Calculated properties

We ran r2SCAN with HSE06 band edges on fluorine in an interstitial position (Fᵢ) in orthorhombic ZrO₂ (Pca2₁) (in the growth that favours it most, with chemical potentials relative to the elements of -2.82 eV for F) (remark: a lower state may be missing; not checked against measurements) and found that its formation energy in the 0 charge state with the Fermi level at the valence band maximum is 2.55 eV, its formation energy in the -1 charge state with the Fermi level at the valence band maximum is 3.91 eV and its midgap formation energy is 1.16 eV. We ran r2SCAN with HSE06 band edges on nitrogen incorporated on the oxygen sublattice (NO) in hexagonal La₂O₃ (P-3m1) (on the 1a site with 6 La + 6 O neighbours at a mean 2.94 Å, in the growth that favours it most, with chemical potentials relative to the elements of -1.03 eV for N and -4.79 eV for O) (remark: not checked against measurements) and found that its formation energy in the +3 charge state with the Fermi level at the valence band maximum is -3.51 eV, its formation energy in the +2 charge state with the Fermi level at the valence band maximum is -2.00 eV, its formation energy in the 0 charge state with the Fermi level at the valence band maximum is 1.50 eV, its formation energy in the -1 charge state with the Fermi level at the valence band maximum is 3.80 eV and its midgap formation energy is 1.16 eV. We ran r2SCAN with HSE06 band edges on nitrogen incorporated on the oxygen sublattice (NO) in B4 ZnO (in the growth that favours it most, with chemical potentials relative to the elements of -1.03 eV for N and -3.28 eV for O) (remark: not checked against measurements) and found that its formation energy in the +1 charge state with the Fermi level at the valence band maximum is 1.69 eV, its formation energy in the 0 charge state with the Fermi level at the valence band maximum is 2.50 eV, its formation energy in the -1 charge state with the Fermi level at the valence band maximum is 4.07 eV and its midgap formation energy is 2.50 eV. We ran r2SCAN with HSE06 band edges on chromium incorporated on the aluminum sublattice (CrAl) in zinc-blende AlAs (in the growth that favours it most, with chemical potentials relative to the elements of -0.02 eV for Cr and -0.48 eV for Al) (remark: not checked against measurements) and found that its formation energy in the +1 charge state with the Fermi level at the valence band maximum is 0.89 eV, its formation energy in the 0 charge state with the Fermi level at the valence band maximum is 1.44 eV, its formation energy in the -1 charge state with the Fermi level at the valence band maximum is 2.76 eV, its formation energy in the -2 charge state with the Fermi level at the valence band maximum is 4.90 eV and its midgap formation energy is 1.44 eV. We ran r2SCAN with HSE06 band edges on titanium in an interstitial position (Tiᵢ) in orthorhombic ZrHfO₄ (Cmmm) (in the growth that favours it most, with chemical potentials relative to the elements of -0.28 eV for Ti) (remark: a lower state may be missing; the host itself is unstable; the chemical potentials are unsure; not checked against measurements) and found that its formation energy in the +3 charge state with the Fermi level at the valence band maximum is -9.95 eV, its formation energy in the +2 charge state with the Fermi level at the valence band maximum is -6.38 eV, its formation energy in the +1 charge state with the Fermi level at the valence band maximum is -2.17 eV, its formation energy in the 0 charge state with the Fermi level at the valence band maximum is 2.53 eV, its formation energy in the -1 charge state with the Fermi level at the valence band maximum is 7.24 eV and its formation energy in the -2 charge state with the Fermi level at the valence band maximum is 12.18 eV. We ran r2SCAN with HSE06 band edges on carbon in an interstitial position (Cᵢ) in alpha-quartz SiO₂ (in the growth that favours it most, with chemical potentials relative to the elements of 0 eV for C) (remark: a lower state may be missing; not checked against measurements) and found that its formation energy in the +2 charge state with the Fermi level at the valence band maximum is -0.60 eV, its formation energy in the +1 charge state with the Fermi level at the valence band maximum is 2.30 eV, its formation energy in the 0 charge state with the Fermi level at the valence band maximum is 4.91 eV, its formation energy in the -1 charge state with the Fermi level at the valence band maximum is 10.38 eV, its formation energy in the -2 charge state with the Fermi level at the valence band maximum is 17.31 eV and its midgap formation energy is 4.91 eV. When gallium incorporated on the titanium sublattice (GaTi) in rhombohedral TiBaO₃ (in the growth that favours it most, with chemical potentials relative to the elements of -3.99 eV for Ga and -8.9 eV for Ti) is calculated with r2SCAN with HSE06 band edges + a polaron self-interaction correction (remark: not checked against measurements), the formation energy in the 0 charge state with the Fermi level at the valence band maximum is 1.63 eV. We ran r2SCAN with HSE06 band edges on erbium incorporated on the zinc sublattice (ErZn) in ordered inverse spinel SnZn₂O₄ (P4₁22) (on the 4c site with 4 O neighbours at a mean 1.99 Å, in the growth that favours it most, with chemical potentials relative to the elements of -5.7 eV for Er and -0.48 eV for Zn) (remark: the guest's 4f shell is frozen; not checked against measurements) and found that its formation energy in the +1 charge state with the Fermi level at the valence band maximum is -1.86 eV and its midgap formation energy is -0.22 eV. When aluminum incorporated on the zirconium sublattice (AlZr) in tetragonal ZrSiO₄ (I4₁/amd) (in the growth that favours it most, with chemical potentials relative to the elements of -6.64 eV for Al and -9.29 eV for Zr) is calculated with r2SCAN with HSE06 band edges (remark: not checked against measurements), the formation energy in the +1 charge state with the Fermi level at the valence band maximum is 3.17 eV, the formation energy in the -1 charge state with the Fermi level at the valence band maximum is 4.92 eV and the midgap formation energy is 1.70 eV. When phosphorus in an interstitial position (Pᵢ) in wurtzite BeO (in the growth that favours it most, with chemical potentials relative to the elements of 0 eV for P) is calculated with r2SCAN with HSE06 band edges (remark: a lower state may be missing; the guest may have taken a host atom's site; an unsure finite-size correction; not checked against measurements), the formation energy in the +3 charge state with the Fermi level at the valence band maximum is -0.47 eV and the formation energy in the -3 charge state with the Fermi level at the valence band maximum is 31.15 eV. When interstitial F in alpha-Ga2O3 (R-3c) (in the growth that favours it most, with chemical potentials relative to the elements of -2.7 eV for F) is calculated with r2SCAN with HSE06 band edges (remark: a lower state may be missing; the guest may have taken a host atom's site; not checked against measurements), the formation energy in the +2 charge state with the Fermi level at the valence band maximum is 0.84 eV. When lanthanum incorporated on the scandium sublattice (LaSc) in monoclinic Al₇ScN₈ (Cm) (an ordered alloy, in the growth that favours it most, with chemical potentials relative to the elements of -0.42 eV for La and -1.7 eV for Sc) is calculated with r2SCAN with HSE06 band edges + a polaron self-interaction correction (remark: the host itself is unstable; the chemical potentials are unsure; not checked against measurements), the formation energy in the +1 charge state with the Fermi level at the valence band maximum is 1.01 eV. We ran r2SCAN+rVV10 with HSE06 band edges on boron incorporated on the bismuth sublattice (BBi) in tellurobismuthite (Bi₂Te₃) (in the growth that favours it most, with chemical potentials relative to the elements of 0 eV for B and -0.67 eV for Bi) (remark: not checked against measurements) and found that its formation energy in the 0 charge state with the Fermi level at the valence band maximum is 1.67 eV and its midgap formation energy is 1.67 eV. We ran HSE06 on arsenic in an interstitial position (Asᵢ) in Al₂MgO₄ spinel (with the pure elements as reservoirs) (remark: a lower state may be missing; the guest may have taken a host atom's site; not checked against measurements) and found that its formation energy in the -3 charge state with the Fermi level at the valence band maximum is 25.35 eV. We ran r2SCAN with HSE06 band edges on beryllium incorporated on the lead sublattice (BePb) in orthorhombic perovskite ZrPbO₃ (Pbam) (on the 4g site with 4 O neighbours at a mean 2.50 Å, in the growth that favours it most, with chemical potentials relative to the elements of -4.85 eV for Be and -1.39 eV for Pb) (remark: a lower state may be missing; not checked against measurements) and found that its formation energy in the 0 charge state with the Fermi level at the valence band maximum is 1.49 eV, its formation energy in the -1 charge state with the Fermi level at the valence band maximum is 5.63 eV, its formation energy in the -2 charge state with the Fermi level at the valence band maximum is 8.91 eV and its midgap formation energy is 1.49 eV. When arsenic in an interstitial position (Asᵢ) in trigonal YOF (in the growth that favours it most, with chemical potentials relative to the elements of 0 eV for As) is calculated with r2SCAN with HSE06 band edges (remark: a lower state may be missing; the guest may have taken a host atom's site; an unsure finite-size correction; not checked against measurements), the formation energy in the +5 charge state with the Fermi level at the valence band maximum is -5.90 eV, the formation energy in the +3 charge state with the Fermi level at the valence band maximum is -3.38 eV and the midgap formation energy is 6.57 eV.